| Formula | Symmetry | System | Theory | Remark | Substitution energy [eV] |
|---|---|---|---|---|---|
| MoReSn2S8 | P1 | Ge substituting for Sn (site 1 of 2), 1 in 6 | rVV10 | - | 0.38 |
| CrRh3 | Pm-3m | Cu substituting for Cr, 1 in 8 | SevenNet-0 (machine-learned potential) | - | 0.83 |
| Zr5SnGe2 | Fmmm | Zn_Sn center, 1 in every 4 substituted | r2SCAN meta-GGA | - | 1.60 |
| Mg4Au3Cu | R-3m | Pt_Au center (14-fold site), 1 in every 12 substituted | PET-OMat-S (machine-learned potential) | - | -0.49 |
| Ge6C | C2/m | As_Ge center (site 5 of 6), 1 in every 24 substituted | r2SCAN meta-GGA | - | 0.22 |
| YPdSn | P31m | Pt_Pd center (next to 6 Sn and 3 Y), 1 in every 9 substituted | r2SCAN+rVV10 | - | -0.46 |
| TiIr2Ga | P4/mmm | vanadium incorporated on the Ti sublattice, 1 in every 8 substituted | SevenNet-0 (machine-learned potential) | - | 1.24 |
| trigonal GeSb4Te7 | - | Pt_Sb center (site 1 of 2), 1 in every 16 substituted | rVV10 | - | 0.50 |
| HfTiMoSi6 | P2 | Ta substituting for Ti, 1 in 4 | r2SCAN meta-GGA | - | 0.21 |
| wurtzite MgSe | P63mc | Si substituting for Se, 1 in 36 | r2SCAN+rVV10 | doubtful: it includes the strain energy of another functional's geometry | 5.76 |
| Hf4CoBi2 | C2/c | Ru_Co center, 1 in every 4 substituted | r2SCAN+rVV10 | doubtful: it includes the strain energy of another functional's geometry | -0.48 |
| Zr6PdIn | Pm-3 | Cd_In center, 1 in every 4 substituted | r2SCAN meta-GGA | - | 0.83 |